{"compound": "polar orthorhombic (Pca21) Hf0.5Zr0.5O2 with Sc on 6.25% of the cation sites and compensating vacancies on 1.56% of the O sites", "system": "(111) film at 0% biaxial strain, one quasi-random Hf15Zr15Sc2O63 cell, uniform polarization reversal through the tetragonal structure", "method": "DFT-LDA", "remark": "the same calculation in r2SCAN+rVV10 missed its lab check; real films switch at far lower fields", "intrinsic coercive field from max. dE/dP along the path, forward switching [MV/cm]": 11.1, "theoretical intrinsic coercivity from the steepest slope of the polarization-reversal path, backward [MV/cm]": 10.8}
{"compound": "polar o-HfO₂ co-doped on the cation sublattice with Sc (6.25%) and Nb (6.25%)", "system": "unstressed, a single quasi-random Hf₂₈Sc₂Nb₂O₆₄ supercell, uniform P reversal in which polar and spacer layers trade places", "method": "r²SCAN", "remark": "the same calculation in r2SCAN+rVV10 missed its lab check; another path to the same state is lower; real films switch at far lower fields", "intrinsic coercive field from max. dE/dP along the path, forward switching [MV/cm]": 18.4, "theoretical intrinsic coercivity from the steepest slope of the polarization-reversal path, backward [MV/cm]": 19.6}